First-principles data

compound & symmetry & system & method & remark & B$_0$ [GPa] \\
\hline
Sc$_2$MnCdC & P4/mmm & - & r2SCAN & not the ground state; doubtful & 129 \\
TaFe$_4$Au & F-43m & - & HSE06 & doubtful & 167 \\
Mg$_3$PbH$_2$ & Cmcm & - & r2SCAN & - & 49 \\
YCuTe$_2$ & C2/m & - & r2SCAN & - & 44 \\
Sc$_6$Zn$_4$CdSi & Cmmm & - & r2SCAN & - & 83 \\
Mg$_3$HfIr$_8$ & P3m1 & - & MACE-MPA-0 (machine-learned potential) & - & 212 \\
Y$_2$Cu$_2$Ga & Cmmm & - & SevenNet-0 (machine-learned potential) & - & 67 \\
Cr3Pt & Pm-3m & - & SevenNet-l3i5 (machine-learned potential) & - & 261 \\
MnFe$_8$Pd$_3$ & Pmmm & - & PBEsol & - & 189 \\
CrCoPd$_6$ & P4/mmm & - & PBEsol & not the ground state & 194 \\
TiVSn2S8 & P-3m1 & - & rVV10 & - & 40 \\
Ba$_3$Ce$_4$O$_9$ & R3 & - & MACE-MPA-0 (machine-learned potential) & - & 78 \\
Ti2PdAuGa4 & Amm2 & - & MACE-MPA-0 (machine-learned potential) & doubtful: it relaxed to a cell whose proportions differ from the given one's by over 8% & 122 \\
Sr2PdH4 & I4/mmm & on the lattice of Ca2PdH4 & SOGGA11 & - & 65 \\
Li2SnGeO4 & Cm & - & SevenNet-0 (machine-learned potential) & - & 49 \\
Zn5SeTe4 & I-4 & - & PBEsol & - & 53 \\